First-principles data

| formula | symmetry | case | functional | remark | result |
|---|---|---|---|---|---|
| S4 Sb6 Se2 Te3 | Cm, monoclinic | - | rVV10 | doubtful: the gap is so narrow that the bands may be inverted | hole mass (harmonic mean over directions) 0.352 m_e |
| LaRu | P63/mmc | (11-20) surface, 9.7 Å film | LDA | doubtful: it includes the strain energy of another functional's geometry | surface energy 1.2 J/m² |
| Pt2AuSn4 | R-3m | (10-11) surface, 11.3 Å film | r2SCAN | - | mean distance to the nearest neighbour 2.722 Å; distance between the film's outermost nuclei 9.800 Å; shortest distance between two atoms 2.665 Å |
| Fe1 Ir1 Ta6 | Pm-3, cubic | - | BEEF-vdW | - | volume 17 Å³ per atom |
| Ag2 As2 Si1 | I-42d, tetragonal | - | PBEsol | - | lowest optical phonon at the zone centre (negative if imaginary) -49.78 cm⁻¹ |
| Zr4Ti2BSb2 | Amm2 | - | PBEsol | - | formation energy -0.7 eV per atom |
| As1 O6 Sb1 Sr1(11-20) surface | P312, trigonal | 10.2 Å film | HSE06 | - | mean distance to the nearest neighbour 1.893 Å; distance between the film's outermost nuclei 9.754 Å; shortest distance between two atoms 1.645 Å |
| Mg4 Sr1(001) surface | I4/m, tetragonal | 10.6 Å film | vdW-DF-cx | - | density of states within about 0.2 eV of the Fermi level 0.676 states/eV per atom |
| Ir1 Nb2 Si2 | C2/m, monoclinic | neutral vacant iridium site (Va_{Ir}), 30-atom cell, from the pure elements | PBEsol | - | formation energy 1.6 eV |
| Ge2 Si4 Sn1 | Imm2, orthorhombic | neutral germanium antisite on the tin site (Ge_{Sn}) (next to 2 Ge and 2 Si), 28-atom cell | r2SCAN | - | mean outward shift of the defect site's first shell of neighbours -0.131 Å; largest shift of a host atom 0.134 Å |
| Al2 C2 Ta1 Ti3 | P3m1, trigonal | - | HSE06 | - | theoretical band gap 0.0 eV |
| Al2 Cs2 P2 S1 | C2/m, monoclinic | - | HSE06 | - | theoretical widest gap near the Fermi level 2.596 eV; theoretical gap between filled and empty levels 2.596 eV |
| In5 N4 P1(11-20) surface | R3m, rhombohedral | 5.4 Å film | r2SCAN | - | ionization potential 5.1 eV |
| Pd5 Si1 | Cmcm, orthorhombic | neutral vacant palladium site (Va_{Pd}) (next to 10 Pd and 3 Si), 36-atom cell | PBEsol | - | density of states within about 0.4 eV of the Fermi level 0.732 states/eV per atom |
| ZnTiO3 | Cmc21 | (010) surface, 13.7 Å film | WC | doubtful: it includes the strain energy of another functional's geometry | surface energy 0.7 J/m² |
| SrCo2Ga2 | I4/mmm | - | PBEsol+DMFT | - | largest lasting moment of a d shell in the paramagnet 0.157 μB; largest instantaneous moment of a d shell 1.412 μB; mass enhancement of the quasiparticles 1.323 |
| Fe3O4 | I41/amd | P substituting for O, 1 in 16 | HISS | - | net spin moment of the cell 47 μB; largest spin moment on one atom 4.246 μB |
| Bi1 In1 O3(001) surface | Pnma, orthorhombic | 8.4 Å film | PBEsol | - | surface energy 0.9 J/m² |
| Pt3 Rh5(110) surface | P4/mmm, tetragonal | 9.6 Å film | PBEsol | doubtful | density of states within about 0.2 eV of the Fermi level 1.715 states/eV per atom |
| Al6 As4 Ga1 P3 | P-1, triclinic | neutral gallium antisite on the arsenic site (Ga_{As}) (next to 4 Al and 2 Ga), 28-atom cell, from the pure elements | r2SCAN | - | formation energy 0.8 eV |
| Cd2 Mg1 O3(100) surface | Cmc21, orthorhombic | 15.8 Å film | SevenNet-l3i5+D3(BJ) (machine-learned potential) | - | surface energy 1.0 J/m² |
| In4SnO8 | C2/m | - | mBJ | - | theoretical widest gap near the Fermi level 3.087 eV; theoretical gap between filled and empty levels 3.087 eV |
| S2 Te1 Y2 | Immm, orthorhombic | - | HSE06 | - | bulk modulus 50 GPa |
| Ba1 Cl1 Sb1 Sr1 | R3m, rhombohedral | - | HISS | - | theoretical band gap 1.8 eV |